α-Al2O3 (space group R-3c), Au on Al's site, charge 0, spin 1, about C3 symmetry by PBEsol on HSE06 geometries -> N↑ − N↓ summed over all Al atoms 0.01 electrons, N↑ − N↓ summed over all Au atoms 0.89 electrons, N↑ − N↓ summed over all O atoms 1.10 electrons
wurtzite AlN (space group P63mc), Zr_{Al}-v_{N} pair, net charge +1, electron spin 1/2, roughly Cs local symmetry by r2SCAN on HSE06 geometries -> N↑ − N↓ summed over all Al atoms 0.33 electrons, N↑ − N↓ summed over all N atoms 0.22 electrons, N↑ − N↓ summed over all Zr atoms 0.45 electrons